Computed values

Pb$_{8}$Bi$_{4}$I$_{3}$Br (R$\bar{3}$m) by r2SCAN => volume 37.1 A^3/atom